Computed values

We ran r2SCAN+rVV10 on Pca2₁ HfO2 with 12.5% Sc on cation sites, compensated by vacancies on 3.12% of O sites (polar-phase (111) in-plane lattice, ε∥ = +2%, this phase in its lowest-energy epitaxial orientation, single quasirandom Hf28Sc4O62 supercell) and found that its volume/cation is 33.77 Å^3 and its (σxx + σyy)/2 with z along the plane normal, tensile positive is 5.7 GPa.